Computed values

HSE06-D3(BJ)//r²SCAN+rVV10 gives tricarbonyl(trimethylenemethane)ruthenium adsorbed on a full inhibitor layer of 1,2,4-triazole (bound by triazole + OH* → C2H2N3* + H2O; 3.4 per nm²), less one molecule per cell, on amorphous SiO2 with 4.1 OH per nm² (1.45 nm² cell) (remark: not checked against measurements; one patch of a glass that a learned potential made; the slab has a lower form) a molecular adsorption energy, E(surface + molecule) − E(surface) − E(molecule) of -0.70 eV.
rev-vdW-DF2//r²SCAN+rVV10 gives bis(tert-butylimido)bis(dimethylamido)molybdenum adsorbed on a full inhibitor layer of butanal (bound by butanal → C4H7O* + ½ H2; 5.6 per nm²) on TiN(100) (clean surface) (supercell area of 1.78 nm²) (remark: not checked against measurements; its electronic state is in doubt) a molecular adsorption energy, E(surface + molecule) − E(surface) − E(molecule) of -0.59 eV.
optB88-vdW//r²SCAN+rVV10 gives MoCl5 adsorbed on a full inhibitor layer of acetic acid (bound by AcOH + OH* → C2H3O2* + H2O; 6.7 per nm²) on amorphous HfO2 with 6.7 OH per nm² (1.19 nm² cell) (remark: not checked against measurements; one patch of a glass that a learned potential made) a molecular adsorption energy, E(surface + molecule) − E(surface) − E(molecule) of -1.38 eV.
rev-vdW-DF2//r²SCAN+rVV10 predicts that tricarbonyl(trimethylenemethane)ruthenium adsorbed on a full inhibitor layer of acetylacetone (enol) (bound by Hacac + OH* → C5H7O2* + H2O; 3.6 per nm²), less one molecule per cell, on a-Al$_{2}$O$_{3}$ slab with 7.2 surface OH per nm² (supercell area of 1.11 nm²) (remark: not checked against measurements; one patch of a glass that a learned potential made; the slab has a lower form) has a molecular adsorption energy, E(surface + molecule) − E(surface) − E(molecule) of -0.36 eV.
r²SCAN+rVV10 gives tetraisopropoxohafnium adsorbed on a full inhibitor layer of bis(dimethylamino)dimethylsilane (bound by SiMe2(NMe2)2 → SiC4H12N* + C2H6N*; 1.3 per nm²) on bare W(110) (1.48 nm² cell) (remark: not checked against measurements) a molecular adsorption energy, E(surface + molecule) − E(surface) − E(molecule) of -0.97 eV.
optB88-vdW//r²SCAN+rVV10 predicts that MoCl5 adsorbed on a full inhibitor layer of butanethiol (bound by BuSH → C4H9S* + ½ H2; 5.9 per nm²) on bare molybdenum(110) (supercell area of 1.54 nm²) (remark: not checked against measurements; it binds more strongly between the inhibitors; the adsorbed precursor is ionized, so this holds only at about one per cell) has a molecular adsorption energy, E(surface + molecule) − E(surface) − E(molecule) of -1.53 eV.
r²SCAN+rVV10 predicts that HfI4 adsorbed on a full inhibitor layer of butanethiol (bound by BuSH → C4H9S* + ½ H2; 5.7 per nm²), less one molecule per cell, on bare ruthenium(0001) (supercell area of 1.57 nm²) (remark: not checked against measurements; it binds more strongly between the inhibitors) has a molecular adsorption energy, E(surface + molecule) − E(surface) − E(molecule) of -0.72 eV.
r²SCAN+rVV10 gives (cyclopentadienyl)tris(dimethylamido)hafnium adsorbed on a full inhibitor layer of methanesulfonic acid (bound by MeSO3H + NH2* → CH3SO3* + NH3; 3.4 per nm²) on amorphous Si3N4 with 4.3 NH2 and 4.3 NH per nm² (1.16 nm² cell) (remark: not checked against measurements; one patch of a glass that a learned potential made; the slab has a lower form) a molecular adsorption energy, E(surface + molecule) − E(surface) − E(molecule) of -0.81 eV.
optB88-vdW//r²SCAN+rVV10 gives tetraisopropoxohafnium adsorbed on a full inhibitor layer of acetylacetone (enol) (bound by Hacac → C5H7O2* + ½ H2; 2.7 per nm²) on bare copper(111) (supercell area of 1.48 nm²) (remark: not checked against measurements; the inhibitors move aside, over an unknown barrier) a molecular adsorption energy, E(surface + molecule) − E(surface) − E(molecule) of -1.25 eV.